First-principles data

r2SCAN meta-GGA gives amorphous TiO2 with one added La atom (charge state +3, averaged over the lowest-energy site in each cell) (remark: this method missed its lab check; a learned potential made the glass) a shortest La–X distance (X = any atom) of 2.36 Å.
r2SCAN meta-GGA predicts that La_i in a-C:H with 36 at.% H (charge state 0, averaged over the lowest-energy site in each cell) (remark: this method missed its lab check; the glass is a bond-switching model) has a shortest La–X distance (X = any atom) of 2.31 Å.
r2SCAN meta-GGA gives an extra La atom in hydrogenated amorphous silicon nitride (SiN:H) with 20% H (charge +3, mean over cells' lowest sites) (remark: this method missed its lab check; the glass is a bond-switching model; the guest binds to a flaw of the glass in some cells) a shortest La–X distance (X = any atom) of 2.51 Å.
r2SCAN meta-GGA predicts that amorphous SiO2 with one added La atom (charge state +1, averaged over the lowest-energy site in each cell) (remark: this method missed its lab check; a learned potential made the glass) has a shortest La–X distance (X = any atom) of 2.11 Å.
r2SCAN meta-GGA predicts that amorphous LaAlO3 with one added La atom (charge state +2, averaged over the lowest-energy site in each cell) (remark: this method missed its lab check; a learned potential made the glass; charge or spin leaves the guest in some cells) has a shortest La–X distance (X = any atom) of 2.26 Å.
r2SCAN meta-GGA gives interstitial La in a-SiCN:H with 39 at.% H (charge state +3, averaged over the lowest-energy site in each cell) (remark: this method missed its lab check; the glass is a bond-switching model) a shortest La–X distance (X = any atom) of 2.38 Å.
r2SCAN meta-GGA predicts that La_i in CDO (SiCOH), CH3/Si = 2/3 (charge state 0, averaged over the lowest-energy site in each cell) (remark: this method missed its lab check; the glass is a bond-switching model) has a shortest La–X distance (X = any atom) of 2.19 Å.